First-principles data

TASK run on BaCaTi2O6 (Imm2) finished: mh* (harmonic average over directions) = 1.427 m_0
PBE run on lutetium gallium aluminum oxide (LuGaAl2O6) (R3) (remark: doubtful) finished: mh* (harmonic average over directions) = 3.247 m_0
GW (G0W0@PBE) run on yttrium scandium indium nitride (Y2ScInN4) (P2/m) finished: computed minimum vertical band gap = 1.470 eV
rev-vdW-DF2 run on Sn2Cd2SSe3 (Pm), with the lattice vectors of Sn2Ge2SSe3 finished: computed energy band gap = 0.00 eV
rSCAN run on strontium aluminum niobium oxide (Sr2AlNbO6) (P4/mmm), -2% (100) biaxial strain finished: average volume per atom = 11.8 Å³/atom
LDA run on CaF2-type CoSi2 finished: DOS(EF) = 0.353 states/eV per atom, average vF = 7.409 10⁵ m/s
PBE run on hafnium zirconium nitride (HfZr5N6) (P-6m2), +1.2% (11-20) biaxial strain finished: average volume per atom = 12.3 Å³/atom
MACE-MPA-0 (machine-learned potential) run on Y2TaNO8 (Cm) finished: average volume per atom = 12.9 Å³/atom